Simulation summary

Crystal, Space group, Functional, ΔE_f [eV/atom]
SnAs, C2/m, rVV10, -0.05
Li2BeSiTe4, I-4, r2SCAN+D3(BJ)-ATM, -0.60
ordered Sc₀.₂₅Ga₀.₅Al₀.₂₅N, Cmmm, TPSS, -0.86
BaRbAs, P4/nmm, DFT-PBEsol, -0.74